First-principles data

| compound | space group | system | functional | remark | result |
|---|---|---|---|---|---|
| hexagonal ZrMoN₂ | P6̄, no. 174 | neutral Zr monovacancy (3-fold site), supercell of 36 atoms | DFT (PBE) | - | mean outward displacement of first-shell atoms from the defect site -0.028 Å; largest displacement magnitude among host-lattice atoms 0.287 Å |
| orthorhombic VTaO₄ | Cmmm, no. 65 | - | DFT (PBE) | - | density of electronic states g(E) within roughly 0.2 eV on either side of the Fermi level 0.526 states/eV per atom; spin polarization around the Fermi energy 90.42 %; max. atomic spin moment ms 1.690 Bohr magnetons |
| Sb2Te3 | R-3m | sheet, 2 layers | PBE+D3(BJ) | - | nearest-neighbor distance averaged over all atoms 3.028 Å; vertical height h between the lowest and highest atoms 17.41 Å; mean layer spacing 10.03 Å |
| hexagonal BaSi₂ | P6/mmm, no. 191 | neutral Si self-interstitial, in the barium-rich limit, using a cell of 36 atoms | DFT (PBEsol) | - | formation enthalpy 4.10 eV |
| 1T-TiSe2 | P-3m1 | under -3.6% of biaxial strain in the (0001) plane | GFN1-xTB (tight binding) | doubtful: it relaxed to a cell whose proportions differ from the given one's by over 8% | density of electronic states g(E) within roughly 0.4 eV on either side of the Fermi level 0.716 states/eV per atom |
| open-framework Si (Si24) | - | neutral vacancy (site 2 of 3), supercell of 36 atoms | rSCAN | doubtful | M_tot per cell 2 Bohr magnetons |
| tetragonal ZrMnAuIn(110) surface | P4mm, no. 99 | 9.8 Å slab | MACE-MPA-0 (machine-learned potential) | - | surface energy σ 0.94 J m-2 |
| monoclinic ordered W₀.₅Mo₀.₅Se₂ | C2/m, no. 12 | 2D form, number of layers: 3 | PBE+D3(BJ) | - | ionisation energy 4.91 eV |
| PdNiGaAl | P4mm | (110) surface, 8.3 Å film | DFT (PBEsol) | - | density of electronic states g(E) within roughly 0.2 eV on either side of the Fermi level 0.462 states/eV per atom |
| alpha-PtO₂ | P3̄m1, no. 164 | - | DFT (LDA) | - | calculated direct band gap 1.865 eV |
| hexagonal-diamond Ge(101̄0) surface | - | H-passivated thin film, t = 6.9 Å | DFT (LDA) | - | calculated bandgap energy 0.98 eV |
| trigonal ordered In₀.₃₇₅Ga₀.₆₂₅N | P3m1, no. 156 | Zn-on-In substitution (site 2 of 3), 16.7% Zn doping | PBEsol+D3 | doubtful | M_tot per cell 0.207 Bohr magnetons; max. atomic spin moment ms 0.062 Bohr magnetons |